DFT results

Within HSEsol, AuCoS2 (space group #13) is found to have a calculated band gap Eg of 0.70 eV.